gas-phase dissociation MoMeCl2 → MoMeCl + Cl by ωB97M-V//ωB97X-D3(BJ) (remark: not checked against measurements) -> bond dissociation energy at 0 K 4.08 eV